At the PBE0-D3(BJ) level, the gas-phase reaction TiF4(PH3) → TiF4 + PH3 shows a d_reactant(Ti-P), leaving ligand of 2.892 angstrom, a total Wiberg-Mayer bond order to the leaving ligand of 0.26, a relaxed force constant of the breaking bond of 22 N/m, a Bader charge of the leaving ligand in the reactant of 0.10 e and an electronic dissociation energy to unrelaxed fragments of 50 kJ/mol.
At the PBE0-D3(BJ) level, the gas-phase reaction TiCl4(PMe3) → TiCl4 + PMe3 shows a d_reactant(Ti-P), leaving ligand of 2.609 angstrom, a total Wiberg-Mayer bond order to the leaving ligand of 0.46, a relaxed force constant of the breaking bond of 91 N/m, a Bader charge of the leaving ligand in the reactant of 0.21 e and an electronic dissociation energy to unrelaxed fragments of 146 kJ/mol.